First-principles data

| crystal | space group | system | functional | remark | energy of formation [eV/atom] | lab value |
|---|---|---|---|---|---|---|
| 2H-SiC | - | - | r²SCAN | doubtful: it includes the strain energy of another functional's geometry | -0.35 | SiC (phase not stated): formation enthalpy -65.29 kJ/mol (298.15 K) |
| Pb2MgSeTe2 | P-3m1 | - | GGA-PBEsol | doubtful: it includes the strain energy of another functional's geometry | -0.55 | - |
| ZnCuSi2O6 | R3 | - | SevenNet-l3i5 (machine-learned potential) | - | -1.90 | - |
| Tl2ScP2As | P-6m2 | - | LDA | doubtful: it includes the strain energy of another functional's geometry | -0.01 | - |
| Ru2P | P-62m | - | r²SCAN | doubtful: it includes the strain energy of another functional's geometry | -0.39 | - |
| NiPd2RuSi2 | P3m1 | - | GGA-PBE | doubtful: it includes the strain energy of another functional's geometry | -0.37 | - |
| WNbSSe3 | P3m1 | - | r²SCAN+D3(BJ) | - | -0.87 | - |
| Bi2Te3 | R-3m | - | LAK | doubtful: it includes the strain energy of another functional's geometry | -0.10 | formation enthalpy -0.16 eV/atom (298 K) |
| Al4PAs3 | P3m1 | - | PET-OMat-S (machine-learned potential) | - | -0.51 | - |
| ZrMoS5 | Pm | - | GGA-PBEsol | doubtful: it includes the strain energy of another functional's geometry | -0.61 | - |
| FeMnNb2 | P4/mmm | - | GGA-PBEsol | - | -0.12 | - |
| H2ZrMoO6 | R-3 | - | RPBE | doubtful: it includes the strain energy of another functional's geometry | -1.59 | - |
| Ti2Mo2Ge3Si5 | Amm2 | - | AM05 | - | -0.48 | - |
| MoW3S8 | P-6m2 | - | rVV10 | - | -0.92 | - |
| ZnCo2Cr3O8 | R-3m | - | PBE+U | - | -1.94 | - |
| AlInSc3N5 | R3m | - | LDA | doubtful: it includes the strain energy of another functional's geometry | -1.68 | - |
| CoPt2RuSi4 | Pm | - | GGA-PBEsol | - | -0.72 | - |
| ZnMgSSe | P3m1 | - | r²SCAN | - | -1.18 | - |
| BaKI2Br | P4/mmm | - | SevenNet-0 (machine-learned potential) | - | -1.79 | - |
| Mo4SSe5Te2 | P3m1 | P3m1 atomic arrangement with 15% mixed pairs | GGA-PBEsol | doubtful: it includes the strain energy of another functional's geometry | -0.62 | - |
| CuLi2AgS2 | P-6m2 | - | r²SCAN | doubtful: it includes the strain energy of another functional's geometry | -0.66 | - |
| AlScO3 | C2/m | - | GGA-PBE | doubtful: it includes the strain energy of another functional's geometry | -3.23 | - |
| Sn2W2S7Se | Pm | - | SevenNet-0 (machine-learned potential) | doubtful: it includes the strain energy of another functional's geometry | -0.41 | - |
| TiCl3 | P-31m | - | rev-vdW-DF2 | - | -1.79 | TiCl3 (phase not stated): formation enthalpy -172.3 kcal/mol (298 K, reduction equilibria) |